Simulation summary

Compound  Symmetry  System  Theory  Result
InAuTi  #216  temperature: 600, bands: hse06, carriers: electrons, doping: 19  AMSET without the carriers' screening of phonons (r2SCAN's bands fitted to HSE06's, with spin-orbit coupling)  mobility of electrons at 600 K by AMSET 94 cm²/(V s); mobility of electrons at 600 K by AMSET along the second-best axis 94 cm²/(V s); share of polar phonons in the pure crystal's scattering of electrons at 600 K 94 %; rate at which polar phonons scatter electrons in the pure crystal at 600 K 22.8 per ps; mobility with 10¹⁹ electrons per cm³ at 600 K by AMSET 75 cm²/(V s); conductivity with 10¹⁹ electrons per cm³ at 600 K by AMSET 121 S/cm
Ga$_{4}$HgP$_{4}$Se  #160  -  AMSET without the carriers' screening of phonons (r2SCAN's bands fitted to HSE06's, with spin-orbit coupling)  mobility of electrons at 600 K by AMSET 168 cm²/(V s); peak power factor with electrons at 600 K by AMSET 34.6 μW/(cm K²); Seebeck coefficient with 10¹⁹ electrons per cm³ at 600 K by AMSET -235 μV/K; peak figure of merit with electrons at 600 K for an assumed lattice 0.61; mobility of electrons at 600 K by AMSET along the second-best axis 175 cm²/(V s); rate at which polar phonons scatter electrons in the pure crystal at 600 K 55.4 per ps